DFT results

When the (100) surface of Li2SrAsH (space group Cmcm) (4.2 Å film) is calculated with HSE06, the E_vac − E_CBM is 1.82 eV.

We ran PET-OMat-S (machine-learned potential) on a gallium substitutional on aluminum (site 2 of 2) in Ag3Al2Cu (space group P3m1) (1 out of 8) and found that its substitution energy is 0.09 eV.

When O6Os2Sr (10-11) (space group P-31m) (slab thickness = 10.2 Å) is calculated with SevenNet-l3i5 (machine-learned potential), the surface energy σ is 0.55 J/m².

We ran HSE06 on Bi2HgSn2 (space group P-1) (remark: doubtful: it includes the strain energy of another functional's geometry) and found that its formation energy per atom is 0.11 eV/atom.

When a rhodium substitutional on silicon in Nb3Si2 (space group P4/mbm) (1 out of 12) is calculated with HSE06, the average DOS within approximately ±0.4 eV of the Fermi level is 0.372 states/eV per atom.

We ran TM on MgLa2 (space group Fmmm) and found that its V/N is 32.3 Å^3/atom.

We ran PBEsol+SOC on FeIK2O6 (space group Fm-3m) (remark: not the ground state) and found that its highest spin magnetic moment among all atomic sites is 3.893 μ_B and its largest single-atom μ_orb (magnitude) is 0.024 μ_B.

We ran PBEsol on the (100) surface of Ti3Ru4Al (space group I4/mmm) (6.4 Å film) and found that its surface energy σ is 2.84 J/m².

When CrNi7 (space group P-6m2) is calculated with SCAN+rVV10, the average DOS within approximately ±0.4 eV of the Fermi level is 1.187 states/eV per atom, the DOS spin polarization near E_F is -28.45 % and the highest spin magnetic moment among all atomic sites is 2.697 μ_B.

We ran PBEsol+DMFT on an aluminum substitutional on iron (site 2 of 2) in Fe6GeMn (space group P-6m2) (1 out of 18) and found that its maximum dynamically screened moment of a d shell in the paramagnetic state is 0.925 μ_B and its largest instantaneous d-shell magnetic moment is 2.323 μ_B.

We ran r2SCAN+SOC on BaSi2Zn2 (space group I4/mmm) and found that its average DOS within approximately ±0.2 eV of the Fermi level is 0.170 states/eV per atom.

We ran rSCAN on an antimony substitutional on phosphorus (next to 1 B) in Al2AsBP2 (space group P3m1) (1 out of 18) and found that its computed largest energy gap near the Fermi level is 1.166 eV and its computed energy gap between occupied and unoccupied states is 1.166 eV.

When an oxygen substitutional on nitrogen (site 1 of 2) in Mg3N3W (space group Cmcm) (x_O = 4.17%) is calculated with PBEsol, the average DOS within approximately ±0.4 eV of the Fermi level is 0.121 states/eV per atom.

When a ruthenium substitutional on cobalt (next to 1 Cu, 1 In and 6 Sb) in Co2Cu2In3Sb3 (space group P3m1) (1 out of 6) is calculated with BLYP, the average DOS within approximately ±0.4 eV of the Fermi level is 0.500 states/eV per atom.

We ran r2SCAN-L on AsBi3Nb4Sc4 (space group Amm2) (remark: doubtful: it includes the strain energy of another functional's geometry) and found that its formation energy per atom is -0.44 eV/atom.

We ran r2SCAN on a zirconium substitutional on hafnium in CuHfNi2 (space group I4/mmm) (1 out of 8) and found that its unit-cell edge length a is 3.790 Å, its lattice constant c is 7.277 Å, its ⟨d⟩ from the doped site to its 12 NNs is 2.654 Å and its ΔV/V (per-atom volumes) is 0.237 %.

When AlO4Pt (space group I4_1md) is calculated with r2SCAN, the unit-cell edge length a is 6.282 Å and the lattice constant c is 5.983 Å.

When Pb substituting for Al in CoAl2 (space group P4/mmm) (1 in 16) is calculated with optB88-vdW, the average DOS within approximately ±0.4 eV of the Fermi level is 0.489 states/eV per atom.

When a neutral indium vacancy in BiIn2Ni6Sb (space group P-6m2) (periodic cell with 30 atoms) is calculated with mBEEF, the average DOS within approximately ±0.4 eV of the Fermi level is 0.675 states/eV per atom.

When an indium substitutional on tin in FrSnTe3 (space group P-1) (1 out of 6) is calculated with HSE06 (remark: doubtful: it includes the strain energy of another functional's geometry), the substitution energy is 0.10 eV.

When a neutral aluminum antisite on the ruthenium site (next to 8 Al) in Al2Ru3Ti (space group P4/mmm) (vs. pure elements, 24 atoms/cell) is calculated with HSE06 (remark: doubtful: it includes the strain energy of another functional's geometry), the formation enthalpy is -0.04 eV.

We ran r2SCAN on a cobalt substitutional on nickel in F7FeNa2Ni weberite (1 out of 4) (remark: not the ground state) and found that its cell spin magnetic moment is 29 μ_B and its highest spin magnetic moment among all atomic sites is 4.160 μ_B.

When AgMo5 (100) (space group P2/m) (slab thickness = 10.7 Å) is calculated with HSE06 (remark: doubtful: it includes the strain energy of another functional's geometry), the surface energy σ is 2.91 J/m².

We ran PBEsol+DMFT on the (110) surface of FePt4 (space group I4/m) (13.0 Å film) and found that its maximum dynamically screened moment of a d shell in the paramagnetic state is 2.895 μ_B and its largest instantaneous d-shell magnetic moment is 3.039 μ_B.

When BaMg (101) (space group P4/mmm) (slab thickness = 12.1 Å) is calculated with HSE12s (remark: doubtful: it includes the strain energy of another functional's geometry), the surface energy σ is 0.41 J/m².

We ran PBEsol on a molybdenum substitutional on tantalum in trirutile O6Ta2V (1 out of 8) (remark: not the ground state; doubtful: the moment doesn't fit the electron count, so bands are partly filled on this k-mesh) and found that its cell spin magnetic moment is 7.685 μ_B and its highest spin magnetic moment among all atomic sites is 1.780 μ_B.

We ran r2SCAN on AgAu2Mg4Rh (11-20) (space group R-3m) (slab thickness = 9.1 Å) and found that its WF is 4.08 eV.

When S substituting for Se (next to 2 Hf and 1 Te) in a sheet of HfTeSe4 (1 in 24) is calculated with PBEsol, the ionization potential (IP) is 5.62 eV.

We ran r2SCAN+SOC on BaGa2Ir (11-20) (space group R-3m) (slab thickness = 12.8 Å) and found that its WF is 3.12 eV.

We ran HSE12 on Rh2YZn2 (100) (space group P4/mbm) (slab thickness = 10.8 Å) and found that its WF is 4.33 eV.

When Al3CuY2 (space group P6_3/mmc) is calculated with PBEsol, the frequency of the lowest Γ-point optical mode (negative values denote imaginary frequencies) is 103.6 cm⁻¹.

We ran PBEsol on double perovskite La2MgO6Zr and found that its G_Hill is 74.01 GPa, its Hill Young's modulus E_H is 190.1 GPa, its ν_VRH is 0.284, its polycrystalline longitudinal sound velocity is 6.284 km/s and its transverse elastic wave velocity in the polycrystal is 3.449 km/s.